First-principles data

Q: What does ωB97M-V//ωB97X-D3(BJ) give for the gas-phase dissociation SiOI2⁻ → SiOI⁻ + I (remark: not checked against measurements)?
A: The dissociation energy at 0 K is 1.36 eV.

Task: estimate the ωB97M-V//ωB97X-D3(BJ) result for the gas-phase dissociation Si(OH)(OEt)2⁻ → Si(OEt)2⁻ + OH (remark: not checked against measurements).
Answer: dissociation energy at 0 K 5.07 eV

Task: estimate the ωB97M-V//ωB97X-D3(BJ) result for the dissociation of TaH4⁻ into TaH3⁻ and H in the gas phase (remark: not checked against measurements).
Answer: dissociation energy at 0 K 3.49 eV

Task: estimate the ωB97M-V//ωB97X-D3(BJ) result for the gas-phase dissociation Mn(EtCp)⁺ → Mn + EtCp⁺ (remark: not checked against measurements; unsure, as CCSD(T) disagrees; a ground state's spin is unsure).
Answer: dissociation energy at 0 K 3.60 eV

Q: What does ωB97M-V//ωB97X-D3(BJ) give for AlBr2⁺ → Br⁺ + AlBr in the gas phase (remark: not checked against measurements)?
A: The dissociation energy at 0 K is 6.35 eV.

Task: estimate the ωB97M-V//ωB97X-D3(BJ) result for the gas-phase dissociation ZrOCl2⁺ → ZrCl2 + O⁺ (remark: not checked against measurements).
Answer: dissociation energy at 0 K 10.72 eV

Q: What does ωB97M-V//ωB97X-D3(BJ) give for the gas-phase dissociation 4-FC6H4NH2⁺ → C6H4F⁺ (SMILES Fc1cc[c]cc1) + NH2 (parent molecule: 4-fluoroaniline) (remark: not checked against measurements)?
A: The dissociation energy at 0 K is 5.32 eV.

Q: What does ωB97M-V//ωB97X-D3(BJ) give for the gas-phase dissociation ZrFCl2⁻ → ZrFCl⁻ + Cl (remark: not checked against measurements; a ground state's spin is unsure)?
A: The dissociation energy at 0 K is 5.31 eV.

Task: estimate the ωB97M-V//ωB97X-D3(BJ) result for the gas-phase dissociation BMeBr⁺ → BBr⁺ + CH3 (remark: not checked against measurements).
Answer: dissociation energy at 0 K 6.01 eV

Q: What does ωB97M-V//ωB97X-D3(BJ) give for the gas-phase dissociation AlEt2Cl⁺ → AlEt2⁺ + Cl (remark: not checked against measurements)?
A: The dissociation energy at 0 K is 2.48 eV.

Q: What does ωB97M-V//ωB97X-D3(BJ) give for the removal of one neutral fluorine atom from a free, rearranged CHFBr2⁺ ion to leave CHBr2⁺ (remark: not checked against measurements)?
A: The dissociation energy at 0 K is 2.38 eV.

Task: estimate the ωB97M-V//ωB97X-D3(BJ) result for the gas-phase dissociation Sb(vinyl)Cl2⁺ → SbCl2⁺ + C2H3 (remark: not checked against measurements).
Answer: dissociation energy at 0 K 1.86 eV

Q: What does ωB97M-V//ωB97X-D3(BJ) give for the reaction In(OH)3⁺(g) → In(OH)2(g) + OH⁺(g) (remark: not checked against measurements)?
A: The dissociation energy at 0 K is 6.27 eV.

Q: What does ωB97M-V//ωB97X-D3(BJ) give for the gas-phase dissociation Zr(iPr)Cl3⁺ → ZrCl3 + iPr⁺ (remark: not checked against measurements)?
A: The dissociation energy at 0 K is 1.40 eV.

Task: estimate the ωB97M-V//ωB97X-D3(BJ) result for the gas-phase dissociation Ni(acac)⁻ → Ni + acac⁻ (acac: acetylacetonato) (remark: not checked against measurements).
Answer: dissociation energy at 0 K 1.55 eV

Q: What does ωB97M-V//ωB97X-D3(BJ) give for the gas-phase reaction AlF2⁻ → AlF + F⁻ (remark: not checked against measurements)?
A: The dissociation energy at 0 K is 3.05 eV.